DFT results

| Crystal | Symmetry | System | Functional | Remark | E_bind ((Si_Hf–N_i)³⁺ formed from Si_Hf⁰ + N_i³⁺, positive if bound) [eV] | E_bind ((Si_Hf–N_i)²⁺ formed from Si_Hf⁰ + N_i²⁺, positive if bound) [eV] | E_bind ((Si_Hf–N_i)⁺ formed from Si_Hf⁰ + N_i⁺, positive if bound) [eV] | E_bind ((Si_Hf–N_i)⁻ formed from Si_Hf⁰ + N_i⁻, positive if bound) [eV] |
|---|---|---|---|---|---|---|---|---|
| monoclinic hafnia | No. 14 | Si_Hf-N_i associate | PBE0 | N_i can rearrange into a lower defect | 2.66 | 2.00 | 1.65 | 1.45 |